DFT results

| Formula | Space group | Case | experiment | Theory | Remark | Result |
|---|---|---|---|---|---|---|
| β-GaS | - | (0001) plane strained biaxially by +4.5% | unstrained GaS (P63/mmc): smallest direct gap 2.83 eV (single crystal, 298 K, peak position, possibly excitonic, reflection peak) | PBE+D3 | - | calculated lowest direct band-gap energy E_dir 0.536 eV |
| alumotantite (AlTaO4) | - | (001) plane strained biaxially by -0.5% | - | DFT (PBEsol) | - | largest Al–ligand distance in the first coordination shell 1.910 Å; (001) out-of-plane strain 0.434 % |
| BaSrRu2O6 | Fm-3m | (111) plane strained biaxially by -0.5% | - | DFT (LDA) | - | calculated electronic band gap 0.00 eV |
| V2GeO4F2 | Pnma | (100) plane strained biaxially by -2% | - | hybrid DFT (HSE06) | - | largest atomic spin magnetic moment 1.527 Bohr magnetons |
| inverse spinel Cd2SnO4 | Imma | - | - | DFT (PBEsol) | doubtful: it includes the strain energy of another functional's geometry | formation energy per atom -1.39 eV atom⁻¹ |
| rock-salt TiN | Fm-3m | +1% uniaxial strain along [001] | - | DFT (PBE) | - | DOS within ~0.2 eV of E_F 0.400 states/eV per atom; Fermi velocity averaged over the Fermi surface 7.334 10⁵ m/s; elastic strain energy 1.434 meV per atom; stress along the uniaxial loading direction (positive for tension) 4.946 GPa |
| Ir2NbVO8 | Pmmm | - | - | SevenNet-0 (machine-learned potential) | - | wavenumber of the lowest-lying optical phonon at the Brillouin zone centre (negative if imaginary) -67.76 cm⁻¹ |
| rock salt VC | - | (001) plane strained biaxially by -2% | unstrained VC (NaCl type, Fm-3m): band gap 0 eV (a metal, no gap) | DFT (LDA) | - | calculated electronic band gap 0.00 eV |